Calculations on InGaZnO<sub>4</sub> (R3m) containing 3.1×10²¹ cm⁻³ of W_Ga defects (25% of Ga sites) (ordered uncharged dopants of point symmetry m, crystal with separate gallium and zinc layers, r2SCAN-optimized lattice of the undoped material, spin-orbit effects ignored) with LAK on r²SCAN geometries (remark: not checked against measurements; another form is close in energy, and other methods may prefer it; its carriers are neither clearly free nor bound) yield a mean energy of the second-lowest majority-spin W d level in the conduction band (above the valence band edge) of 3.08 eV, a bottom of the second-lowest majority-spin W d level in the conduction band (above the valence band edge) of 2.93 eV, a top of the second-lowest majority-spin W d level in the conduction band (above the valence band edge) of 3.15 eV, a filling of the second-lowest majority-spin W d level in the conduction band of 87 % and a share on W of the second-lowest majority-spin W d level in the conduction band of 71 %.